{"compound": "interface between hcp Ti(0001) and bcc W(110)", "system": "listed from the bottom up, matched at 14:15 surface cells, strained by up to 1%, close-packed rows parallel", "method": "PBEsol + Landauer transport", "remark": "the same calculation in r2SCAN missed its lab check; an idealized interface; may not be converged; its magnetic state is unsure", "area-normalized resistance [fΩ m²]": 2.72, "mean probability of electron backscattering into the lower Ti for incidence from that side [%]": 64.8, "⟨R⟩ for electrons impinging from the top W lead [%]": 71.8, "Landauer conductance per unit area [×10¹⁵ S/m²]": 0.2509}
{"compound": "wurtzite aluminum nitride", "space_group": "P63mc, No. 186", "system": "antisite N on the Al sublattice, charge -1, spin 1/2, about Cs symmetry, nucleus: Al with 4 N at 1.85 to 1.92 Å, 2.98 Å from the atom with the most spin, mean of 2 alike", "method": "DD-PBE0 on HSE06 geometries", "remark": "the isotropic part lacks core polarization", "a_iso(²⁷Al) [MHz]": -4.18, "²⁷Al anisotropic hyperfine constant b (A∥ = a + 2b) [MHz]": 0.67}
{"compound": "gas-phase reaction GeEt2 → GeHEt + C2H4", "method": "transition-state theory on ωB97M(2)//PBE0-D3(BJ)", "remark": "not checked against measurements; the saddle lies below the separated products", "log10 of the high-pressure-limit rate constant in s⁻¹ at 200 °C": 4.5, "log10 of the high-pressure-limit rate constant in s⁻¹ at 300 °C": 6.0, "log10 of the high-pressure-limit rate constant in s⁻¹ at 400 °C": 7.1}
{"compound": "wurtzite-type ZnO with cadmium substituted on 25% of the cation sites", "system": "stress-free, one quasi-random Zn36Cd12O48 cell, single domain", "method": "r2SCAN+rVV10", "e33^clamped-ion [C m⁻²]": -0.66, "internal-strain contribution to the piezoelectric constant e33 [C m⁻²]": 2.12, "clamped-ion elastic constant C33 [GPa]": 281}
{"compound": "CH2CCCCH2/ScSi(010) (Sc/Si-terminated, axis convention c < a < b)", "method": "detailed balance with unit sticking on rev-vdW-DF2", "remark": "this method missed its lab check on binding energies", "log10 of the rate constant for desorption in s⁻¹ at 200 °C": -17.7, "log10 of the rate constant for desorption in s⁻¹ at 300 °C": -11.5, "log10 of the rate constant for desorption in s⁻¹ at 400 °C": -7.2}
{"compound": "c-silicon", "system": "substitutional Tl impurity, net spin 1 μB at charge 0 and 0 μB at charge -1", "method": "DFT-HSE06", "remark": "such values missed their lab check", "effective phonon energy at charge 0, 0/-1 configuration coordinate [meV]": 18, "Franck–Condon shift dFC in charge state -1, from the geometry of charge state 0 [eV]": 0.14, "electron–phonon coupling strength (Huang–Rhys factor) in charge state -1, from the geometry of charge state 0": 6.6, "effective phonon energy at charge -1, 0/-1 configuration coordinate [meV]": 21, "luminescence band width at 0 K for capture of an electron by the defect with charge 0 [eV]": 0.13}
{"compound": "β-Si3N4(0001) substrate with reactive-site densities of 6.0 NH2/nm² and 6.0 NH/nm²", "system": "reaction N-H* + Hf(OMe)4 → N-Hf(OMe)3* + MeOH (first ligand exchange), 1.50 nm² cell", "method": "ωB97M-V//r2SCAN+rVV10", "remark": "r2SCAN+rVV10 missed its lab check on barriers", "activation barrier relative to the adsorbed state [eV]": 0.87, "transition state energy with respect to the isolated reactants [eV]": -0.37, "energy barrier of the reverse surface reaction, from adsorbed products [eV]": 0.36, "effective energy barrier including the desorption step (largest climb from any state to any later state) [eV]": 1.35}
{"compound": "densified a-SiO2", "system": "one CO molecule, at one cell's bottleneck, in a ring of 7 Si and 7 O atoms, centred 1.92 Å from the nearest atom of the undisturbed glass, closest contact O to O 2.35 Å", "method": "transition-state theory on r2SCAN+rVV10", "remark": "not checked against measurements; the glass is a bond-switching model; uncertain by an order of magnitude or more; a real film may be far more permeable", "log10 of that cell's dilute-gas permeability in mol/(m s Pa) at 25 °C": -56.2, "log10 of that cell's dilute-gas permeability in mol/(m s Pa) at 200 °C": -41.3, "log10 of that cell's dilute-gas permeability in mol/(m s Pa) at 400 °C": -33.7, "log10 of that cell's dilute-gas permeability in mol/(m s Pa) at 900 °C": -26.0}
{"compound": "electron-impact production of H⁺ from gaseous CrH with neutral Cr and 2 free electrons in the final state", "method": "CCSD(T)//ωB97X-D3(BJ)", "remark": "not checked against measurements", "minimum energy thermochemically required for the reaction at 0 K [eV]": 15.83}
{"compound": "CO adsorbed on Ru(10-15) precovered with 8.9 CO per nm²", "system": "1.35 nm² cell", "method": "rev-vdW-DF2", "remark": "the layer rearranges into a higher form than its reference, and a lower one may exist; the search may have missed a lower arrangement of the layer", "shortest C–Ru bond length between adsorbate and surface [Å]": 2.06, "shortest O–Ru bond length between adsorbate and surface [Å]": 2.27, "C-O bond length of the adsorbed species [Å]": 1.29}
{"compound": "rhodium aluminide", "space_group": "Pm-3m, No. 221", "system": "randomly distributed Al vacancies, 11.8 per 100 lattice sites, or 24% of the Al sites", "method": "DFT-PBEsol", "ρ_calc [g/cm3]": 8.31, "volume change relative to the perfect crystal with the same number of lattice sites (uncertainty at least 0.5 percentage points) [%]": -5.9}
{"compound": "Al/Co-terminated CoAl(110) with an adlayer of Co atoms", "system": "0.91 nm² cell", "method": "rev-vdW-DF2", "work function Φ at 17.6 nm⁻² [eV]": 5.24, "mean net charge per adsorbate from Bader analysis, coverage 17.6 per nm² [e]": -0.25}
{"compound": "splitting of a free WHF2 molecule into neutral WF2 and H fragments", "method": "CCSD(T)//ωB97X-D3(BJ)", "remark": "not checked against measurements; a ground state's spin is unsure", "bond cleavage energy at 0 K [eV]": 2.51}
{"compound": "clean tungsten (110) surface", "system": "reaction SiMe3(OMe) → SiMe3* + OMe* (SiMe3(OMe) = methoxytrimethylsilane), 1.13 nm² cell", "method": "r2SCAN+rVV10", "remark": "this method missed its lab check on barriers", "activation energy from the adsorbed state [eV]": 0.37, "TS energy relative to separated reactants [eV]": -0.70}
{"compound": "arsenic selenide", "space_group": "C2/m, No. 12", "system": "Si incorporated on the As sublattice, on the 4i site with 6 Se neighbours at a mean 2.68 Å", "method": "DFT-HSE06", "remark": "a less sure level; this method missed its lab check", "(0/+1) donor level above the valence band [eV]": 1.01, "(0/+1) donor level below the conduction band [eV]": 0.01}
{"compound": "AlCl2 adsorbed on Al-terminated Al3Ta(110)", "method": "r2SCAN+rVV10//rev-vdW-DF2", "remark": "the same calculation in rev-vdW-DF2 missed its lab check", "E_f [reference phases: Al(s), HCl(g), H2(g)] [eV]": -3.35}
{"compound": "pristine (100) surface of TiN", "system": "reaction HfCl4 → HfCl3* + Cl* at a full inhibitor layer of butanal (bound by butanal → C4H7O* + ½ H2; 5.6 per nm²), less one molecule per cell,, 1.78 nm² cell", "method": "r2SCAN+rVV10", "remark": "not checked against measurements; from a constrained structure, not a true saddle; other bonds change too", "TS energy relative to separated reactants [eV]": -0.69, "change in transition-state energy due to the inhibitor (inhibited − uninhibited, most favorable site on each) [eV]": 1.36}
{"compound": "Mo(CO)3 adsorbed on Mo/N-terminated β-Mo2N(001)", "method": "optB88-vdW//rev-vdW-DF2", "remark": "the same calculation in rev-vdW-DF2 missed its lab check; some starts fell apart, so it may be short-lived", "formation energy ΔEf with respect to solid molybdenum and gaseous CH4, H2O and H2 [eV]": 3.66}
{"compound": "In-Ga-Zn oxide (amorphous, 2:2:1 metal atomic ratio)", "system": "In atom (bonded to 5 O; to 6 O without the defect; 3.42 Å from the defect) at interstitial H (charge -1; as a hydroxyl; nearest metals In at 2.6 Å, Ga at 2.7 Å, In at 2.8 Å, In at 2.9 Å and In at 2.9 Å)", "method": "HSE06 on r2SCAN geometries", "remark": "such values missed their lab check, which had only other elements; a learned potential made the glass; the structure isn't a minimum in HSE06; metals trap two of the electrons, and in HSE06 such forms are almost never as stable as charge +1; includes a lasting rearrangement of the glass", "indium-115 quadrupolar coupling C_Q [MHz]": -284}
{"compound": "α-gallium(III) nitride", "system": "Rh incorporated on the Ga sublattice, net spin 0 μB at charge +2 and 1 μB at charge +1", "method": "HISS", "remark": "such values missed their lab check", "Franck–Condon shift dFC in charge state +2, from the geometry of charge state +1 [eV]": 0.66, "electron–phonon coupling strength (Huang–Rhys factor) in charge state +2, from the geometry of charge state +1": 12, "effective phonon energy at charge +2, +2/+1 configuration coordinate [meV]": 49, "Franck–Condon shift dFC in charge state +1, from the geometry of charge state +2 [eV]": 0.72, "electron–phonon coupling strength (Huang–Rhys factor) in charge state +1, from the geometry of charge state +2": 13, "effective phonon energy at charge +1, +2/+1 configuration coordinate [meV]": 49}
{"compound": "4H-silicon carbide", "space_group": "P63mc, No. 186", "system": "Cu incorporated on the Si sublattice, 4H polytype, charge -2, spin 1/2, on the hexagonal site of Si, about Cs symmetry, nucleus: Si with 4 C at 1.81 to 1.91 Å, 3.06 Å from the atom with the most spin, mean of 2 alike", "method": "DFT-HSE06", "net spin within the atom's Voronoi cell [electrons]": 0.004, "local s-channel spin population (PAW-sphere projection) [electrons]": 0.001, "l = 1 component of the spin population in the atom's PAW sphere [electrons]": 0.002, "atomic d spin population ρd (PAW sphere) [electrons]": 0.001}
{"compound": "Mo(cyclo[CCHCHCHCHCH]) adsorbed on Si-terminated tetragonal MoSi2(112) precovered with 9.7 Si per nm²", "system": "1.24 nm² cell", "method": "optB88-vdW//rev-vdW-DF2", "remark": "the same calculation in rev-vdW-DF2 missed its lab check on clean surfaces; the surface itself rearranges; the layer rearranges into a lower form than its reference; it binds differently on the clean surface", "change in adsorbate binding energy from the clean surface (positive = weakened, negative = strengthened) [eV]": 0.59}
{"compound": "gas-phase reaction Al(NEt2)3 + H2S → Al(NEt2)2(SH) + HNEt2", "method": "CCSD(T)//PBE0-D3(BJ)", "remark": "not checked against measurements", "ΔrH(298 K) [kJ/mol]": -31.7}
{"compound": "MgO", "space_group": "Fm-3m", "system": "P on O's site, neutral, 1 unpaired electron", "method": "DFT-PBEsol", "remark": "sensitive to a small gap between the defect's levels", "P–Mg stretching force constant for the 6 nearest Mg neighbors [eV/Å²]": 9.4}